DFT results

zinc- and tungsten-codoped wurtzite GaN, with 6.25% and 2.08% of cation sites occupied, respectively (stress-free, one quasi-random Ga44Zn3WN48 cell, uniform polarization reversal through the layered hexagonal structure) was studied in r2SCAN meta-GGA (remark: not checked against measurements), where its ferroelectric switching energy barrier equals 435.9 meV per formula unit, its ΔE(reversed − initial), same dopant site occupancy equals -3.3 meV per formula unit and its P_s = ΔP/2 along the c axis equals 132.5 μC cm⁻².
A ruthenium substitutional on silicon (Ru_Si) in Ni3Si (nickel silicide) (space group Pm-3m, #221) was studied in r2SCAN meta-GGA (remark: not checked against measurements), where its dissolution energy of Ru with elemental bulk Ru and Si as reference states equals 3.09 eV.
Ru(10-10) with subsurface interstitial H (the most weakly bound atom of an adsorbed layer of 14.4 H atoms/nm² (10 per cell), with the others left on the surface, most stable site up to 2.15 Å deep) was studied in rev-vdW-DF2, where its H z-coordinate relative to the top atoms of the clean slab (positive towards vacuum) equals -1.32 Å, its d_min(H–Ru) equals 1.83 Å, its d(H–H) to the nearest other atom of the adlayer equals 2.62 Å and its Bader charge on H equals -0.15 e.
Within HISS, an O atom in an interstitial position near the boundary between monoclinic HfO2(001) and amorphous SiO2 (5.5 Å into the amorphous SiO2 from interface 1, bonded to 1 O at charge +2, bonded to 2 Si at charge -2, Fermi level at the VBM of monoclinic HfO2, against O2 molecules) (remark: one site in one model; its depth differs with its charge; not checked against measurements) is found to have a defect formation energy in charge state +1 of -1.00 eV.
Interstitial Fe in wurtzite AlN (space group P63mc) (neutral, 2 unpaired electrons) was studied in HSE06 (partly with r2SCAN force constants) + T-matrix (remark: not checked against measurements; leaves out scattering by the defect's spin or reorientation), where its minimum resonant phonon-scattering frequency, sharp or broad, from the phase shifts δ(ω) equals 4.0 THz.
interstitial Ti in amorphous SiO2 (charge +3, Fermi level at mid-gap, mean over cells' lowest sites) was studied in PBEsol on r2SCAN geometries (remark: not checked against measurements; a learned potential made the glass), where its insertion energy relative to bulk Ti equals 3.87 eV and its E_sol (ref. free Ti atom) equals -1.95 eV.
A tungsten substitutional on gallium (W_Ga) in alpha-Ga2O3 (charge +3) was studied in HSE06 hybrid DFT, where its W self-force constant along the softest principal axis equals 40.5 eV/Å², its middle eigenvalue of the on-site force-constant matrix of W equals 47.5 eV/Å² and its on-site force constant of W along the stiffest direction equals 47.5 eV/Å².
A surface Hf atom (bonded to 6 O, and to O of the adsorbate; 1.1 Å below the adsorbate-free surface's top heavy atom) beside reacted SOCl2 (split into ClOS (on Hf and O) and Cl (on Hf)) on bare monoclinic-phase HfO2 (-111) substrate (coverage 0.76 per nm²) was studied in PBEsol ΔSCF on r2SCAN+rVV10 geometries (remark: its lab check passed, but had no case like this; other products may be lower; less sure for a transition metal in a compound), where its Hf 4f7/2 BE shift from the substrate signal equals 0.23 eV.